Computed values

1. amorphous phase of InGaZnO4 (3 K/ps quench), In atom (bonded to 5 O; 3.79 Å from the defect) at an O vacancy holding one H (charge +1; as H on metal; the missing O was bonded to 2 Ga and 1 Zn; nearest metals Ga at 1.7 Å, Zn at 1.8 Å, Ga at 2.1 Å, Zn at 3.6 Å and In at 3.6 Å): r2SCAN meta-GGA (remark: not checked against measurements; a learned potential made the glass; includes a lasting rearrangement of the glass; without the cell's charged background, about 0.2 eV higher per unit of positive charge; with the core hole its sign may differ) In 1s binding energy shift without final-state effects, relative to the In average in the defect-free film -0.08 eV, initial-state ΔBE(In 1s) vs. the same atom without the defect 0.04 eV